DFT results

Formula  Space group  Functional  Result
Ta3SBr7  Cm  HSE06  theoretical least direct gap 1.59 eV
lanthanum hafnate pyrochlore  -  HSE06  theoretical least direct gap 5.98 eV
tetragonal GeNbO4  I41/amd  HSE06  theoretical least direct gap 2.21 eV
Lu2SeS2  Immm  HSE06+D3  theoretical least direct gap 3.16 eV; density 6.62 g/cm³; energy above competing phases 31 meV/atom